Formula; Space group; Case; Method; Remark; Result
HfSeTe; #8; -; rVV10; -; "lattice constant a 14.67 Å; length of lattice vector b 3.892 Å; unit-cell edge length c 9.577 Å"
V₃PO₇; -; (11-20) slab, about 8 Å thick (on the ordered crystal's own axes), with Ti for the outermost V; HISS; -; maximum spin magnetic moment on a single atom 2.231 Bohr magnetons
In₅Zr₄Sc(110) surface; #123; 8.8 Å film; PET-OMat-S (machine-learned potential); -; surface formation energy 1.1 J/m^2
Al₄In₂As₃Sb₃; #8; -; HISS; -; bulk elastic modulus 64 GPa
AuCu3; P63/mmc; Ag substituting for Cu, 1 in 18; HSE06; -; D(E) averaged from about 0.4 eV below to about 0.4 eV above E_F 0.252 states/eV per atom
InGe₆Te₈; #148; -; rMS-RPBEl; doubtful: it includes the strain energy of another functional's geometry; formation enthalpy 0.0 eV per atom
CaYNi2As2; P-3m1; Na substituting for Ca, 1 in 4; r2SCAN; -; substitution energy E_sub 1.8 eV
GaY₈Ge₃Te₄; #166; Ga_Ge⁰ center, 32-atom cell, from the pure elements; PET-OMat-S (machine-learned potential); -; defect formation energy 1.1 eV
Mg3ZnSi2O8; P-3m1; Ga substituting for Si, 1 in 6; SevenNet-0 (machine-learned potential); -; substitution energy E_sub 4.0 eV
Ga3Al2N5; Imm2; Cd substituting for Ga (site 1 of 2), 1 in 15; r2SCAN; -; "total magnetization of the cell 1 Bohr magnetons; maximum spin magnetic moment on a single atom 0.263 Bohr magnetons"
ZrTiSe2Te2; Pm; -; r2SCAN+D3(BJ); -; average volume per atom 27 Å³/atom
NbTi₂C; -; (100) slab, about 10 Å thick (on the ordered crystal's own axes), with Al for the outermost Ti; HSE12s; -; D(E) averaged from about 0.2 eV below to about 0.2 eV above E_F 0.542 states/eV per atom